First-principles data

## tetragonal Pb3Sn2SeTe4 (110) (I4/mmm, #139), 12.6 Å thin film
optPBE-vdW results
valence band maximum below the vacuum level: 4.38 eV

## tetragonal Ti-Pt-Sn compound TiPt12Sn3 (P4/mmm, #123), neutral tin-on-platinum antisite defect (site 2 of 5), 32-atom host supercell, chemical potentials taken from the elemental phases
r²SCAN+SOC results
remark: doubtful: it includes the strain energy of another functional's geometry
ΔE_f: 2.73 eV

## tetragonal Sr2BiF2 (strontium bismuth fluoride) (I4/mmm, #139), neutral bismuth interstitial, 25-atom supercell
r2SCAN meta-GGA results
N(E) within ~0.4 eV of E_F: 0.147 states/eV per atom

## VTlF2 (vanadium thallium fluoride), (11-20)-oriented film, about 10 Å thick, orientation given in the ordered crystal's axes, with gallium in place of the outermost thallium
r2SCAN meta-GGA results
workfunction: 3.04 eV